Simulation summary

monoclinic hafnium oxide, F$_\text{i}$ diffusion, charge state -1 | RPA+ on HSE06's orbitals (remark: this method missed its lab check) | migration energy barrier E$_{m}$ within the (1 0 0) plane: 1.64 eV